Calculated properties

Q: What does hybrid DFT (HSE06) give for monoclinic InCu₇O₄ (C2/m, monoclinic) (+3.6% (001) biaxial strain)?
A: The calculated band-gap energy is 1.50 eV.

Task: estimate the HSE06@PBE result for monoclinic ordered Ge₀.₇₅Si₀.₂₅O₂ (P2, monoclinic) (uniaxial strain ∥ [100]: +4.5%).
Answer: calculated band-gap energy 3.67 eV

Task: estimate the AM05 result for cubic NiTiSb (F-43m, cubic) (with the lattice vectors of NiMnSb).
Answer: calculated band-gap energy 0.00 eV

Task: estimate the HSE06@PBE result for monoclinic Bi₃SbTe₆ (Pm, monoclinic).
Answer: calculated band-gap energy 0.46 eV